crystal	case	functional	remark	reaction energy (from the separated reactants to the adsorbed products) [eV]	reaction energy (from the separated reactants to the separated products) [eV]
a-HfO₂ with an OH site density of 6.7 sites/nm²	reaction [C3H4F3S]* + Hf(NMe2)4 → NMe2* + [C3H4F3S]Hf(NMe2)3 (Hf(NMe2)4 = tetrakis(dimethylamido)hafnium) at a full inhibitor layer of CF3C2H4SH (bound by CF3C2H4SH + OH* → C3H4SF3* + H2O; 3.3 per nm²), surface cell area 1.19 nm²	r²SCAN+rVV10	not checked against measurements; one patch of a glass that a learned potential made	-0.76	0.05